Simulation summary

Compound  Symmetry  System  Theory  Remark  Result
Br adsorbed on clean W(110), coverage 3.5 nm⁻²  -  0.85 nm^2 surface supercell  RPBE//r²SCAN+rVV10  r2SCAN+rVV10 missed its lab check on level shifts  work function 4.09 eV; change in work function from the unmodified surface -0.56 eV
Ti  P63/mmc  suspended 0.42 nm diameter [10-10]-oriented nanowire, 4 atoms per unit cell  r2SCAN  this method missed its lab check on elements' work functions; magnetic here, unlike the bulk, perhaps spuriously  work function 3.22 eV
adlayer of CuCp on Al/Cu-terminated θ-CuAl2(101)  -  cell cross-section 1.88 nm^2  rev-vdW-DF2  -  work function (0.5 per nm²) 4.30 eV; mean Bader charge per adsorbate (0.5 per nm²) -1.32 e; work function (1.1 per nm²) 4.08 eV; mean Bader charge per adsorbate (1.1 per nm²) -1.34 e; work function (2.7 per nm²) 4.04 eV; mean Bader charge per adsorbate (2.7 per nm²) -1.21 e
H-covered ZrN(100) at a coverage of 19.1 H atoms/nm², starting from the clean surface  -  0.84 nm^2 surface supercell  rev-vdW-DF2//r²SCAN+rVV10  a rebuilt layer, which a real surface needn't reach  work function 3.65 eV; change in work function from the unmodified surface 0.92 eV
Re  P63/mmc  suspended 0.45 nm diameter [2-1-10]-oriented nanowire, 3 atoms per unit cell  PBEsol on rescaled r²SCAN geometries  this method missed its lab check on elements' work functions  work function 4.60 eV
Br adsorbed on clean Rh(111), coverage 4.0 nm⁻²  -  0.75 nm^2 surface supercell  RPBE//r²SCAN+rVV10  r2SCAN+rVV10 missed its lab check on level shifts; r2SCAN+rVV10's magnetism here may be an artefact  work function 4.57 eV; change in work function from the unmodified surface -0.42 eV
an adlayer of CH3 on Ir(100)  -  1.19 nm² cell  rev-vdW-DF2  at best metastable in rev-vdW-DF2; a forced packing, past saturation  work function (13.4 per nm²) 4.48 eV; mean Bader charge per adsorbate (13.4 per nm²) -0.13 e
rearranged bare C54-TiSi2(001) carrying 7.7 adsorbed F per nm²  -  1.57 nm^2 surface supercell  rev-vdW-DF2//r²SCAN+rVV10  a rebuilt layer, which a real surface needn't reach  work function 5.04 eV; change in work function from the unmodified surface 0.46 eV
TiAl  P4/mmm  free-standing 0.93 nm diameter [110] nanowire, indices of the four-atom cell, 12 atoms per repeat, as Al6Ti6  r2SCAN  this method missed its lab check on elements' work functions; magnetic here, unlike the bulk, perhaps spuriously  work function 4.09 eV
adlayer of dmap on Al/Cu-terminated η2-CuAl(001) (axes b < c < a)  -  1.48 nm² cell, dmap: 1-dimethylamino-2-propoxide  rev-vdW-DF2  -  work function (0.7 per nm²) 3.47 eV; mean Bader charge per adsorbate (0.7 per nm²) -0.97 e; work function (1.4 per nm²) 3.06 eV; mean Bader charge per adsorbate (1.4 per nm²) -0.99 e; work function (2.0 per nm²) 2.76 eV; mean Bader charge per adsorbate (2.0 per nm²) -0.97 e
initially bare Si-Co-Si-trilayer-terminated CoSi2(111) after adsorption of 0.9 Cl per nm²  -  1.10 nm^2 surface supercell  RPBE//r²SCAN+rVV10  -  work function 4.95 eV; change in work function from the unmodified surface -0.10 eV
Al-terminated NiAl(100) with an adlayer of N(CH3)2  -  cell cross-section 1.0 nm^2  rev-vdW-DF2  -  work function (4.0 per nm²) 2.68 eV; mean Bader charge per adsorbate (4.0 per nm²) -0.92 e; work function (5.0 per nm²) 2.75 eV; mean Bader charge per adsorbate (5.0 per nm²) -0.90 e; work function (6.0 per nm²) 2.36 eV; mean Bader charge per adsorbate (6.0 per nm²) -0.92 e
PdSi  Pnma  free-standing 0.84 nm thick (100) film, 12 atomic layers, both faces Si-terminated and cut 0.97 Å above the next Pd layer  PBEsol on rescaled r²SCAN geometries  this method missed its lab check on elements' work functions  work function 4.89 eV
Si2Ta  P6222  free-standing (10-10) nanofilm (thickness 1.61 nm), 23-layer slab, Si-terminated on both sides, outermost Si–Si interlayer spacing 0.66 Å before relaxation  r2SCAN  this method missed its lab check on elements' work functions  work function 4.45 eV
Co  P63/mmc  free-standing (0001) nanofilm (thickness 2.38 nm), 12-atomic-layer-thick film  r²SCAN on rescaled PBEsol geometries  this method missed its lab check on elements' work functions  work function 4.95 eV